Computed values

Q: What does scalar-relativistic r²SCAN give for an isolated pair of neutral H and Ag atoms (lowest electronic state found, relative to the separate atoms) (remark: not checked against measurements)?
A: The two-body interaction energy at 0.6 Å separation is 56.40 eV, the two-body interaction energy at 0.7 Å separation is 30.98 eV, the two-body interaction energy at 0.8 Å separation is 17.07 eV, the two-body interaction energy at 0.9 Å separation is 9.034 eV, the two-body interaction energy at 1 Å separation is 4.225 eV and the two-body interaction energy at 1.1 Å separation is 1.300 eV.

Task: estimate the scalar-relativistic Hartree-Fock result for an isolated pair of neutral N and As atoms (lowest electronic state found, spin-unrestricted) (remark: unlike r2SCAN's).
Answer: excess of α over β electrons at an interatomic distance of 0.8 Å 2

Task: estimate the r²SCAN on r²SCAN+rVV10 geometries result for a surface Si atom (bonded to 3 O and C; 1.6 Å below the surface's top heavy atom; one of 4 alike) of amorphous SiO₂ surface with Si-CH₃ species at an areal density of 4.1 nm⁻² (remark: one small patch, and a learned potential made the glass).
Answer: ground-state QTAIM charge of Si 3.11 e, net Bader charge of the core-ionized silicon atom, core-hole charge included 2.98 e and range of initial-state Si 2p3/2 core-level shifts among like atoms (max − min) 0.37 eV

Q: What does DFT (r2SCAN) give for an O atom (bonded to 2 In and 2 Zn; 2.92 Å from the defect) at interstitial H (charge +1; as a hydroxyl; nearest metals Zn at 2.4 Å, In at 2.5 Å, Zn at 2.6 Å, In at 2.6 Å and In at 2.7 Å) in a-In-Zn-O (cation ratio In:Zn = 1:1) (remark: such values missed their lab check; a learned potential made the glass)?
A: The oxygen-17 quadrupolar coupling C_Q is 2.55 MHz and the ηQ is 0.11.

Task: estimate the binary-encounter-Bethe (BEB) theory on Hartree-Fock orbitals with an ωB97M-V threshold result for gaseous ZrBr2 (name: zirconium dibromide) (remark: not checked against measurements; its ionization threshold is unsure; Hartree-Fock's electronic state may differ from DFT's).
Answer: peak value of the total electron ionisation cross-section Q_ion 12.9 Å² and peak position of the electron-impact ionization cross section 60 eV

Task: estimate the harmonic transition-state theory on RPBE//rev-vdW-DF2 result for SiCl(CH₃)₃* → SiCl(CH₃)₂* + CH₃* on Ru(0001) (remark: only an estimate, as no saddle converged; further bonds break past the saddle; the reactant is unbound in this method, so this means little).
Answer: lg(k_fwd/s⁻¹) at 200 °C -4.1, lg(k_fwd/s⁻¹) at 300 °C -1.5 and lg(k_fwd/s⁻¹) at 400 °C 0.3

Q: What does ωB97X-D3(BJ) give for the transition state of the gas-phase protolysis SiH2Cl2 + HN(CH3)2 → SiH2ClN(CH3)2 + HCl (singlet path)?
A: The imaginary frequency magnitude is 222 cm⁻¹ and the sum of Hirshfeld atomic charges Σq over the fragment from reactant 1 is -0.26 e.

Q: What does DFT (r2SCAN) give for fluorite-structured NiSi₂(111)-Si surface with 1 Ta adatom/cell (cut with its top layer 0.78 Å above the next (Ni) layer, 151 Å² surface cell)?
A: The mean Ni-Ta bond length between added atoms and substrate is 2.75 Å and the mean Si-Ta bond length between added atoms and substrate is 2.47 Å.

Task: estimate the CCSD(T)//ωB97X-D3(BJ) result for the gas-phase dissociative ionization e⁻ + ZrCl2(OEt) → ZrCl2⁺ + OEt + 2 e⁻ (remark: not checked against measurements; a structure keeps a stray imaginary mode).
Answer: thermochemical threshold at 0 K 12.69 eV

Q: What does RPBE on r²SCAN geometries give for Rh substituting for Ta in amorphous Ir₄₅Ta₅₅ (mean over sites) (remark: the same calculation in r2SCAN missed its lab check; a learned potential made the glass; only 2 sites gave a value; sites were chosen for an easy hop of the host's atom)?
A: The Q − Q_self for the vacancy hop, with Ta as the self-diffusing atom (barrier difference less binding) is 0.62 eV.

Task: estimate the r²SCAN+rVV10 result for the band of the symmetric Ge-H stretch of GeH3 bonded to Si (one mode per cell) at the reacting site after the step GeH4(g) → GeH3* + H* (at the two atoms of one dimer (bare Si and bare Si)) on (2×1) reconstruction of clean Si(001) (2.4 nm² cell) (remark: the product may have lower forms).
Answer: ν̃_harm 2119 cm⁻¹, anharmonic frequency (Morse estimate) 2041 cm⁻¹ and harmonic frequency ω of the deuterated analog (D for H) 1502 cm⁻¹

Task: estimate the DFT (r2SCAN) result for an O atom (bonded to 3 In; 2.94 Å from the defect) at an O vacancy (charge +2; the missing O was bonded to 2 In, 1 Ga and 1 Zn; nearest metals In at 2.3 Å, In at 2.3 Å, Zn at 2.5 Å, Ga at 2.9 Å and Ga at 3.2 Å) in non-crystalline InGaZnO₄ (remark: such values missed their lab check; a learned potential made the glass).
Answer: oxygen-17 quadrupolar coupling C_Q 5.27 MHz and ηQ 0.24

Q: What does HSE06 on r²SCAN geometries give for an O atom (bonded to 4 In at 2.14 to 2.22 Å) in amorphous In-Zn oxide (In:Zn = 2:1) (defect-free, quenched sample 1) (remark: such values missed their lab check; a learned potential made the glass)?
A: The oxygen-17 quadrupolar coupling C_Q is 2.70 MHz.

Q: What does r²SCAN ΔSCF on HSE06 geometries give for an O atom (bonded to 3 Hf at 2.05 to 2.19 Å; 5.0 Å from the defect's centre; 4.3 Å into the amorphous HfO2 from the interface) at an O vacancy (charge +2; 1.7 Å into the amorphous HfO2 from the interface) in a stack of amorphous HfO2 on amorphous Al2O3 (remark: atoms' shifts narrowly missed their lab check; one small model of the interface; includes a wider rearrangement of the stack)?
A: The ΔEB(O 1s) relative to the same atom in the defect-free system is 1.29 eV.

Q: What does PBE0-D3(BJ)/SMD//B3LYP-D4 give for the aqueous cleavage of the Si-O bond of Si(OCH3)2(CH2OC(O)(CH2CH2CH3))-OCH3 by OH⁻ (3 further explicit waters, etchant at 1 mol/L, associative path) (remark: this method missed its lab check)?
A: The ΔGRC relative to isolated reactants (T = 25 °C) is 34.4 kJ/mol, the Gibbs energy of activation for TS1 measured from the separated reactants (Si-O formation and H transfer, 25 °C) is 69.9 kJ/mol, the ΔGIM relative to the sum of the isolated reactants (adduct intermediate, T = 25 °C) is 20.0 kJ/mol, the relative Gibbs energy of TS2 (Si-O cleavage and H transfer, 25 °C, separated reactants = 0) is 39.4 kJ/mol and the G_rel of the product complex (25 °C, reference: infinitely separated reactants) is -16.5 kJ/mol.

Q: What does scalar-relativistic r²SCAN give for a neutral He atom interacting with a neutral Cu atom in vacuum (lowest electronic state found)?
A: The HOMO energy at 0.25 Å is -3.34 eV, the HOMO energy at 0.3 Å is -3.36 eV, the HOMO energy at 0.35 Å is -3.39 eV, the HOMO energy at 0.4 Å is -3.43 eV, the HOMO energy at 0.45 Å is -3.47 eV and the HOMO energy at 0.5 Å is -3.52 eV.

Task: estimate the LAK on r²SCAN geometries result for P63mc 4H-SiC with 0.781% substitution of Si by As (3.8×10²⁰ cm⁻³) (periodic array of neutral dopants, site beside 4 C (quasi-cubic), at the undoped r2SCAN lattice, site symmetry 3m, no spin-orbit coupling) (remark: not checked against measurements; another form is close in energy, and other methods may prefer it).
Answer: EF − EC (undoped host with the same number of electrons in jellium) 0.207 eV

Q: What does ωB97M-V//ωB97X-D3(BJ) give for gaseous NbBr2⁻ (quintet, anion of: niobium dibromide) (remark: the singlet is spin-contaminated, so the true gap may differ much; a ground state's spin is unsure)?
A: The singlet–quintet electronic energy gap, E(singlet) − E(quintet) is 0.44 eV.

Task: estimate the r²SCAN+rVV10//rev-vdW-DF2 result for the reaction 6 AlH3(N(CH3)3)(g) + 1/2 [ScI3]2(g) → Al3Sc(s) + 3 AlI(g) + 6 N(CH3)3(g) + 9 H2(g) (remark: this method missed its lab check, putting depositions too far uphill).
Answer: ΔE_elec of reaction 6.08 eV, reaction free energy at 200 °C with each gas at 1 bar -1.27 eV, reaction free energy at 300 °C with each gas at 1 bar -2.69 eV and reaction free energy at 400 °C with each gas at 1 bar -4.13 eV

Task: estimate the r²SCAN+rVV10 result for the reaction MoCl5 → MoCl4* + Cl* at a full inhibitor layer of (dimethylamino)trimethylsilane (bound by SiMe3(NMe2) → SiC5H14N* + ½ H2; 2.0 per nm²) on bare W(110) (1.48 nm² cell) (remark: not checked against measurements; the inhibitors move aside, over an unknown barrier).
Answer: reaction energy with the products still adsorbed, referenced to the separated reactants -5.70 eV

Q: What does ωB97X-D3(BJ) give for gaseous PHF2⁺ (doublet, cation of: difluorophosphine)?
A: The ZPE correction is 0.404 eV.

Q: What does DFT (LDA) give for P42/nmc tetragonal Hf₀.₅Zr₀.₅O₂, Y on 12.5% of cation sites, compensating O vacancies on 3.12% of O sites (clamped to the polar phase's (111) plane at 0% biaxial strain, in its own lowest orientation, one quasi-random Hf14Zr14Y4O62 cell) (remark: not checked against measurements; the tetragonal cell is distorted, and is tetragonal only on average)?
A: The shortest pseudocubic lattice parameter is 5.070 Å, the intermediate pseudocubic lattice parameter is 5.079 Å and the maximum pseudocubic lattice parameter is 5.102 Å.

Q: What does B2GP-PLYP-D3(BJ)//ωB97X-D3(BJ) give for the gas-phase dissociative ionization e⁻ + Ti(C5Me5)(OMe)3 → Ti(OMe)3 + C5Me5⁺ + 2 e⁻ (remark: not checked against measurements)?
A: The thermochemical threshold at 0 K is 10.00 eV.

Q: What does DFT (r2SCAN) give for an O atom (bonded to 2 In and 1 Ga; 1.52 Å from the defect) at interstitial H (charge -1; as a hydroxyl; nearest metals In at 2.6 Å, In at 2.6 Å, Zn at 2.7 Å, In at 2.8 Å and In at 2.8 Å) in amorphous In-Ga-Zn oxide (In:Ga:Zn = 4:1:1) (remark: such values missed their lab check; a learned potential made the glass; metals trap two of the electrons, and in HSE06 such forms are almost never as stable as charge +1)?
A: The oxygen-17 quadrupolar coupling C_Q is 3.58 MHz and the ηQ is 0.70.